First-principles data

According to BEEF-vdW on rescaled rev-vdW-DF2 geometries, Cu in place of one Ni atom 4.0 Å below the Ni/Si-terminated NiSi(111) surface (axes b < a < c) (remark: the same calculation in rev-vdW-DF2 missed its lab check on pure metals) has a reaction energy for substituting Cu for Ni, consuming solid Cu and forming ferromagnetic solid Ni of 1.26 eV. According to CCSD(T)//ωB97X-D3(BJ), the gas-phase dissociative ionization e⁻ + SnF2Cl → SnFCl⁺ + F + 2 e⁻ (remark: not checked against measurements) has a thermochemical reaction threshold ΔE(0 K) of 13.23 eV. According to scalar-relativistic ωB97M-V, a single gas-phase pair of neutral Br and I atoms (lowest-energy electronic solution found, vs. two non-interacting atoms) (remark: not checked against measurements) has a pair potential V(r) at r = 0.7 Å of 928.9 eV, a pair potential V(r) at r = 0.8 Å of 565.4 eV, a pair potential V(r) at r = 0.9 Å of 352.9 eV, a pair potential V(r) at r = 1 Å of 228.9 eV, a pair potential V(r) at r = 1.1 Å of 153.0 eV and a pair potential V(r) at r = 1.2 Å of 103.8 eV. According to HSE06, the (Si$_{Al}$ + N$_{i}$) complex in AlN (minimum-energy configuration at every charge state) (remark: not checked against measurements) has a thermodynamic transition level ε(+1/0) relative to the valence band maximum at a hydrostatic volumetric strain of -1.5% of 1.720 eV, a thermodynamic transition level ε(+1/0) relative to the valence band maximum at a hydrostatic volumetric strain of +1.5% of 1.736 eV, a (+1/0) charge transition level above the VBM at -2% biaxial strain in the (001) plane of 1.883 eV, a (+1/0) charge transition level above the VBM at +2% biaxial strain in the (001) plane of 1.583 eV, a Fermi level above E$_{V}$ at which the stable charge state changes between +1 and 0, for the lowest-energy defect orientation at -1% strain under uniaxial stress along [100] of 1.753 eV and a Fermi level above E$_{V}$ at which the stable charge state changes between +1 and 0, for the lowest-energy defect orientation at +1% strain under uniaxial stress along [100] of 1.698 eV. According to LAK on r2SCAN geometries, an In atom (with a share of the trapped electrons; neighbours O at 2.05, 2.12, 2.17 and 2.18 Å; nearest metal In at 3.05 Å; 4.28 Å from the defect) at interstitial H (charge -1; as a hydroxyl; nearest metals Zn at 2.3 Å, In at 2.5 Å, In at 2.6 Å, In at 2.7 Å and In at 2.9 Å) in non-crystalline InGaZnO$_{4}$ formed by cooling at 270 kelvin per picosecond (remark: such values missed their lab check, which had only other elements; a learned potential made the glass; metals trap two of the electrons, and in HSE06 such forms are almost never as stable as charge +1) has a ¹¹⁵In NMR quadrupolar coupling parameter C_Q of 275 MHz and an EFG asymmetry parameter η of 0.44. At the r2SCAN-D4//ωB97X-D3(BJ) level, the electron-induced dipolar dissociation of gaseous AcOH into CH$_{3}$CO⁺ and OH⁻ (parent molecule: acetic acid) (remark: not checked against measurements) shows a thermochemical reaction threshold ΔE(0 K) of 9.98 eV. According to r2SCAN+rVV10, Hf(OiPr)4 adsorbed on α-cristobalite SiO2(101) with 4.9 single silanols per nm² (non-dissociative adsorption, θ = 0.61 nm⁻²) (remark: at best metastable, as a reacted form is lower in r2SCAN+rVV10) has a deformation energy of the surface of 0.24 eV, a ΔE$_{def}$ of the adsorbate of 0.46 eV, a ΔE$_{int}$ of the deformed adsorbate and slab of -2.37 eV and a non-local van der Waals contribution to the adsorption energy of -0.78 eV. At the scalar-relativistic r2SCAN level, a single gas-phase pair of neutral Mg and Nb atoms (minimum-energy electronic state among those found) shows an energy of the next electron configuration found above the lowest at 2.6 Å separation of 0.04 eV. According to r2SCAN molecular dynamics, the recoil ejection of Cl from the surface of clean Ru(0001) surface after addition of 5.3 Cl/nm² (T = 0 K, cell area A = 0.76 nm², E$_{recoil}$ = 4.096 eV, outward and ⊥ surface, outermost Cl bound to 3 substrate Ru atoms, single trajectory) has a force on Cl at 12.92 fs (positive back toward the surface) of 2.03 eV/Å, a force on Cl at 24.19 fs (positive back toward the surface) of 1.90 eV/Å, a force on Cl at 40.5 fs (positive back toward the surface) of 1.41 eV/Å, a force on Cl at 57.36 fs (positive back toward the surface) of 0.91 eV/Å and a force on Cl at 82.33 fs (positive back toward the surface) of 0.51 eV/Å. At the HSE06 level, an O vacancy with added N near the interface of amorphous SiO2 on amorphous InGaZnO4 (model 2) (3.2 Å into the amorphous InGaZnO4 from interface 1) (remark: one site in one model; a nearby site is lower; a lower state of another sort isn't counted; a lower structure may be missing; not checked against measurements) shows a passivation reaction energy referenced to N$_{2}$ molecules, with the Fermi level at mid-gap of amorphous InGaZnO$_{4}$ (negative = exothermic) of 2.25 eV and an energy change on passivation from NH$_{3}$, evolving 3/2 H$_{2}$, with the Fermi level at midgap of amorphous InGaZnO$_{4}$ (exothermic < 0) of 3.37 eV. At the r2SCAN-D4//ωB97X-D3(BJ) level, the gas-phase dissociation InMe3(SMe2) → InMe3 + Me2S (remark: not checked against measurements) shows a bond dissociation energy (BDE) at 0 K of 0.58 eV. At the RPBE//r2SCAN+rVV10 level, the reaction AsH2C(CH3)3(g) → AsHC(CH3)3* + H* (dissociative adsorption) at two neighbouring rebonded atoms at a step's foot (bare Si and bare Si) on clean vicinal Si(001)-2×1 with rebonded SB steps (4.73 nm² slab cell) (remark: not checked against measurements; other bonds change too; the steps were kept buckled, though a level form with spins is lower in some methods) shows a precursor-state adsorption energy before reaction (negative = bound) of -0.63 eV.